- Bi$_2$Sr$_5$OS (P4/mmm): WC electron band mass 0.15 m_e
- C$_4$H$_{12}$Sb$_{10}$S$_8$ (P$\bar{1}$), external pressure of 2 GPa: rVV10 electron band mass 0.64 m_e
- MgTiSi2O7 (C2): r2SCAN (remark: doubtful) electron band mass 5.26 m_e
- Sb$_4$TeSe$_3$Cl$_4$ (P3m1), at the lattice parameters of Sb$_4$TeSe$_3$Br$_4$: TM electron band mass 0.28 m_e
- Au3Bi2KRb2 (R-3m, No. 166), +1.5% shear, axes [0001] and [11-20]: r2SCAN electron band mass 0.32 m_e
- MoTa$_2$O$_8$ (Cmm2): r2SCAN (remark: doubtful) electron band mass 2.77 m_e
- TlAgNa$_2$F$_6$ (R3), external pressure of 2.5 GPa: SG4 electron band mass 0.58 m_e
- AuAg$_2$K$_3$As$_2$ (C2/m), under biaxial strain of -2.4% in the (001) plane: r2SCAN electron band mass 0.22 m_e
- AsCl2F (Cm, No. 8), pressure: 4 GPa: HSE06+D3(BJ) electron band mass 0.66 m_e
- Ga$_2$Li$_2$SiS$_6$ (Cc): SOGGA electron band mass 0.44 m_e
- LaPS (Pnma): PBEsol (remark: doubtful: the gap is so narrow that the bands may be inverted) electron band mass 0.32 m_e
- C$_{10}$H$_4$Cl$_2$N$_4$S$_4$ (P2$_1$/c): LDA (remark: doubtful) electron band mass 0.93 m_e
- ordered In$_{0.8}$Ga$_{0.2}$P$_{0.6}$As$_{0.4}$ (Cm): PBEsol (remark: doubtful: the gap is so narrow that the bands may be inverted) electron band mass 0.02 m_e
- Zn$_5$MgS$_5$Se (P3m1): HSEsol electron band mass 0.19 m_e
- beta-Y2Si2O7 (C2/m), at 3 GPa: PBEsol electron band mass 0.52 m_e
- PbI2, sheet, +1% biaxial strain in its plane: LDA electron band mass 0.23 m_e
- MnMgTeO$_6$ (P312), external pressure of 8 GPa: PBEsol (remark: not the ground state) electron band mass 0.84 m_e
- Cu2CdSiS2Se2 (C2), +1.5% shear strain between [100] and [010]: r2SCAN electron band mass 0.16 m_e
- RbMgSb (P4/nmm): TASK electron band mass 0.32 m_e
- C10H8Br2Cl2N2Pt (P-1): HSE06+D3(BJ) electron band mass 3.04 m_e
- BiSr$_2$SbO$_6$ (C2/m): LAK electron band mass 0.45 m_e
- ordered CsSrP$_{0.5}$As$_{0.5}$ (P4mm): WC electron band mass 0.22 m_e
- C$_{16}$F$_8$I$_2$ (P2$_1$/c), external pressure of 6 GPa: PBEsol+D3 electron band mass 2.18 m_e
- ordered K$_{0.25}$Rb$_{0.75}$LiTe (P$\bar{1}$): PBEsol electron band mass 0.23 m_e